optPBE-vdW predicts that the (010) monoclinic In3PSb2 surface (Cm, #8) (film thickness 20.1 Å) has an electron affinity χ of 4.46 eV.
HSE06 predicts that the (11-20) surface of MgMoN2 (P63/mmc) (5.8 Å film) has an electron affinity χ of 3.09 eV.
HSE06+D3(BJ) gives an isolated sheet of rhombohedral Pt3TeSe5 (R3, #146) (2 ML) (remark: doubtful) an electron affinity χ of 4.70 eV.
PBEsol predicts that the (110) surface of Ba2SeTe (P4/mmm) (6.8 Å film) has an electron affinity χ of 2.50 eV.
r2SCAN predicts that the (110) monoclinic Hg2As3Br surface (C2/c, #15) (film thickness 12.1 Å) has an electron affinity χ of 4.52 eV.
r2SCAN+rVV10 gives the (001) orthorhombic MgNb2S4 surface (Pnnm, #58) (film thickness 6.7 Å) an electron affinity χ of 4.08 eV.
r2SCAN predicts that the (11-20) rhombohedral ordered Hg0.5Zn0.5O surface (R-3m, #166) (film thickness 9.6 Å) has an electron affinity χ of 4.25 eV.
HSE06 gives the (11-20) rhombohedral Pb3CdSnS5 surface (R3m, #160) (film thickness 6.1 Å) an electron affinity χ of 3.96 eV.
PBEsol predicts that the (11-20) trigonal TlCdCrCl6 surface (P312, #149) (film thickness 6.5 Å) has an electron affinity χ of 5.46 eV.
r2SCAN+rVV10 predicts that a sheet of TlCrO2Cl2 (Pmm2) (2 layers) (remark: doubtful) has an electron affinity χ of 6.35 eV.
HSE06+D3 predicts that an isolated sheet of triclinic LiCN4H2O (P-1, #2) (2 ML) has an electron affinity χ of 0.89 eV.
HSE06 gives the (11-20) trigonal BaSbAsO6 surface (P312, #149) (film thickness 7.7 Å) an electron affinity χ of 3.73 eV.
vdW-DF-cx gives the (100) orthorhombic GaAl4PAs4 surface (Imm2, #44) (film thickness 8.0 Å) an electron affinity χ of 4.23 eV.
HSE06 predicts that the (010) monoclinic In3Al2PSb4 surface (Cm, #8) (film thickness 6.6 Å) has an electron affinity χ of 4.42 eV.
HISS predicts that the (100) orthorhombic ordered CdS0.4Te0.6 surface (Imm2, #44) (film thickness 8.8 Å) has an electron affinity χ of 3.69 eV.
r2SCAN predicts that the (111) cubic Cs2CeCl6 surface (Fm-3m, #225) (film thickness 18.3 Å) has an electron affinity χ of 5.35 eV.
r2SCAN gives the (110) surface of Cs2KIrH6 (Fm-3m) (9.3 Å film) an electron affinity χ of 1.34 eV.
rev-vdW-DF2 predicts that an isolated sheet of trigonal Li2PdI6 (P-31m, #162) (1-layer) has an electron affinity χ of 5.42 eV.
HSEsol predicts that the (010) monoclinic CsRb2LaF6 surface (C2/m, #12) (film thickness 7.0 Å) has an electron affinity χ of 0.97 eV.
PBEsol+D3(BJ) predicts that the (110) antifluorite Li2S surface (film thickness 22.1 Å) has an electron affinity χ of 2.12 eV.
LDA predicts that the (100) orthorhombic Mg2CdZn2Se5 surface (Imm2, #44) (film thickness 4.1 Å) has an electron affinity χ of 3.60 eV.
r2SCAN predicts that the (100) surface of Cs2AgAuCl2Br4 (I4/mmm) (7.5 Å film) has an electron affinity χ of 5.10 eV.
HSE06 gives the (110) monoclinic CaLaAgTe3 surface (P2_1/m, #11) (film thickness 7.7 Å) an electron affinity χ of 3.10 eV.
HSE12s predicts that the (001) pyrite-type SnN2 surface (film thickness 12.7 Å) has an electron affinity χ of 3.28 eV.